{"formula": "bixbyite Y2O3", "case": "Na_i migration, charge state +1", "xc": "r2SCAN", "remark": "this method missed its lab check", "energy barrier for migration in three dimensions [eV]": 1.11}
{"formula": "chalcopyrite CuGaS2", "sg": "I-42d", "xc": "r2SCAN with HSE06 band edges", "p-type doping limit above the VBM [eV]": -0.31, "n-type pinning energy below the conduction band minimum [eV]": 0.72}
{"formula": "tetragonal BaHfN2", "sg": "P4/nmm", "case": "Hf_i", "xc": "HSE06", "remark": "further charges may be stable", "(4+/3+) thermodynamic transition level above the valence band edge [eV]": 2.19, "(4+/3+) thermodynamic transition level below the conduction band edge [eV]": 0.10, "(3+/2+) thermodynamic transition level above the valence band edge [eV]": 2.23, "(3+/2+) thermodynamic transition level below the conduction band edge [eV]": 0.06, "(2+/1+) thermodynamic transition level above the valence band edge [eV]": 2.26, "(2+/1+) thermodynamic transition level below the conduction band edge [eV]": 0.02}
{"formula": "2H-AlN", "case": "Ca_Al-V_Al", "xc": "HSE06", "remark": "the host may rearrange around Ca_Al–v_Al(0); Ca_Al–v_Al can rearrange into a lower defect", "spin magnetic moment in the 0 charge state [μB]": 0}